1. Nb2Ag (C2/m): optB88-vdW mean density of states in a window of roughly ±0.4 eV centred on EF 0.700 states/eV per atom
2. C₆Si₂VW₃ (P3m1, no. 156), pressurized to 2.5 GPa: mBEEF mean density of states in a window of roughly ±0.4 eV centred on EF 0.469 states/eV per atom
3. AsFe₃Ni₃Sb₂ (P6̄, no. 174): r2SCAN+rVV10 (remark: not the ground state) mean density of states in a window of roughly ±0.4 eV centred on EF 0.606 states/eV per atom, degree of spin polarisation around EF -26.74 %, max. atomic spin moment ms 2.885 Bohr magnetons
4. Ca₃InO (Pm3̄m, no. 221): optB88-vdW mean density of states in a window of roughly ±0.4 eV centred on EF 0.556 states/eV per atom
5. TaVZr₂ (R3̄m, no. 166): v2-sregTM (remark: not the ground state) mean density of states in a window of roughly ±0.4 eV centred on EF 1.518 states/eV per atom, max. atomic spin moment ms 1.723 Bohr magnetons
6. Au₂InY₃ (P4/mmm, no. 123): LAK mean density of states in a window of roughly ±0.4 eV centred on EF 0.579 states/eV per atom
7. AgAuGa₄In₂La₂ (C2, no. 5): rev-vdW-DF2 mean density of states in a window of roughly ±0.4 eV centred on EF 0.339 states/eV per atom
8. As₄CSn₂ (Aea2, no. 41): rev-vdW-DF2 mean density of states in a window of roughly ±0.4 eV centred on EF 0.226 states/eV per atom
9. AsBi₂Sb₅Ti₄ (Amm2, no. 38), under biaxial strain of -1.2% in the (010) plane: r2SCAN mean density of states in a window of roughly ±0.4 eV centred on EF 0.382 states/eV per atom, E_strained − E_unstrained 3.739 meV atom⁻¹, mean biaxial stress (tension positive) -2.323 GPa
10. C₆Hf₃NbTa₂ (P3̄m1, no. 164): LDA mean density of states in a window of roughly ±0.4 eV centred on EF 0.282 states/eV per atom
11. Hf₃O₈W (Immm, no. 71), lattice fixed to that of Ir₃WO₈: vdW-DF2 mean density of states in a window of roughly ±0.4 eV centred on EF 0.468 states/eV per atom
12. Cu₂S₂Te₂V (Cmm2, no. 35): HSEsol mean density of states in a window of roughly ±0.4 eV centred on EF 0.327 states/eV per atom